Computed values

r2SCAN gives TmIr3B2(0001) (P6/mmm) (top layer half a layer of Ir, then TmB2) a mean in-plane tensile surface stress of -0.6 N/m.
r2SCAN predicts that the (101) surface of RuN2 (Pnnm) (ending in N over Ru) has a mean in-plane tensile surface stress of 0.5 N/m.
r2SCAN predicts that Zr4GaSi(100) (I422) (top layer 2 Zr, then GaSi) has a mean in-plane tensile surface stress of 0.2 N/m.
r2SCAN gives AgPtF5(010) (C2/c) (top layer 2 F, then Ag) a mean in-plane tensile surface stress of 0.1 N/m.
r2SCAN gives Hf2Pd2InSb(100) (I-42d) (top layer half a layer of Pd, then Hf2InSb) a mean in-plane tensile surface stress of 1.8 N/m.
r2SCAN gives BaSn2O3(010) (C2/c) (top layer Ba, then O) a mean in-plane tensile surface stress of 0.2 N/m.
r2SCAN gives La16Al13(10-10) (P-62m) (top layer Al, then 2 La) a mean in-plane tensile surface stress of 1.0 N/m.
r2SCAN gives MgTi4N5(001) (Immm) (top layer half a layer of MgN, then TiN) a mean in-plane tensile surface stress of 1.6 N/m.
r2SCAN predicts that the (101) surface of Rb2In3 (I4/mmm) (ending in Rb over In) has a mean in-plane tensile surface stress of 0.4 N/m.
r2SCAN gives La9Al3O2(0001) (P-3m1) (top layer La3Al, then O) a mean in-plane tensile surface stress of 1.2 N/m.
r2SCAN gives BaZn2O3(010) (Immm) (top layer BaZn2O3, then BaZn2O3) a mean in-plane tensile surface stress of 2.3 N/m.
r2SCAN predicts that the (101) surface of Ti4MoC4 (I4/m) (ending in Ti over C and Ti) has a mean in-plane tensile surface stress of 0.5 N/m.
r2SCAN predicts that the (100) surface of La3Ni4Al2 (C2/m) (ending in half a plane of La over Ni) has a mean in-plane tensile surface stress of 0.7 N/m.
r2SCAN gives BaAg2TiS4(010) (I222) (top layer 2 S, then BaAg2Ti) a mean in-plane tensile surface stress of 0.8 N/m.
r2SCAN gives LaMgGe(100) (P4/nmm) (top layer LaMgGe, then LaMgGe) a mean in-plane tensile surface stress of 1.2 N/m.
r2SCAN+rVV10 predicts that MgHg2Te3(100) (Cmc21) (top layer HgTe, then MgTe) has a mean in-plane tensile surface stress of 0.2 N/m.
r2SCAN+U gives the (10-2) surface of MgFe(CO3)2 (P-1) (ending in 2 O over MgFeC2O2) a mean in-plane tensile surface stress of 1.5 N/m.
r2SCAN predicts that Cu3VO4(001) (I-42m) (top layer half a layer of Cu, then 2 O) has a mean in-plane tensile surface stress of -1.1 N/m.
r2SCAN predicts that HfZr4C5(110) (I4/mmm) (top layer HfZr4C5, then HfZr4C5) has a mean in-plane tensile surface stress of 2.9 N/m.
r2SCAN predicts that Nb5Bi(110) (Cmmm) (top layer half a layer of Bi, then Nb) has a mean in-plane tensile surface stress of 3.4 N/m.
r2SCAN gives Er4Pt9Al24(010) (P-1) (top layer Al, then PtAl) a mean in-plane tensile surface stress of 1.8 N/m.
r2SCAN gives Hf3InB(110) (Pm-3m) (top layer half a layer of Hf, then HfInB) a mean in-plane tensile surface stress of 1.6 N/m.
r2SCAN gives the (010) surface of MnAl2 (Cmcm) (ending in Al over Mn) a mean in-plane tensile surface stress of 1.5 N/m.
r2SCAN gives FeCo3Ga4(001) (P4/mmm) (top layer half a layer of Fe, then Ga) a mean in-plane tensile surface stress of 0.4 N/m.